Task: estimate the PET-MAD-S 1.6 (machine-learned potential) result for a neutral Ge-on-Se antisite in Cu2GeSeTe2 in Cmc21 (36-atom cell, from the pure elements).
Answer: E_f 0.94 eV

Task: estimate the HSE06 result for a (11-20) slab of IrCo4Ag3 in P3m1, No. 156 (5.3-Å-thick slab).
Answer: workfunction 4.31 eV

Task: estimate the r2SCAN result for a (11-20) slab of SrMg2Zn2In2 in R-3m, No. 166 (11.5-Å-thick slab).
Answer: surface energy γ 0.78 J/m²

Q: What does HISS give for HfTi2VO8 in Cm, No. 8?
A: The calculated largest energy gap near the Fermi level is 4.011 eV, the calculated gap between the highest occupied and lowest unoccupied levels is 4.011 eV and the maximum local spin moment is 0.808 μ_B.